Formula, Space group, System, Method, Remark, Result
Ni2CuAl4, "C2/m, #12", "Fe_Ni (site 2 of 2), 25% Fe", LDA, doubtful, density of states within about 0.4 eV of the Fermi energy 0.345 states/eV per atom
Au2AsPO8, P-4, -, vdW-DF, -, directional harmonic mean hole mass ⟨1/mh*⟩⁻¹ 3.295 m_0
La5Zn2Sn, "I4/mcm, #140", "La_i[0], 32-atom cell", PBEsol, -, density of states within about 0.4 eV of the Fermi energy 1.057 states/eV per atom
BiInO3, "R3c, #161", "Ge_Bi, 1 in 8", SOGGA, -, calculated maximum bandgap in the neighbourhood of the Fermi energy 1.758 eV; calculated energy gap between occupied and unoccupied states 0.614 eV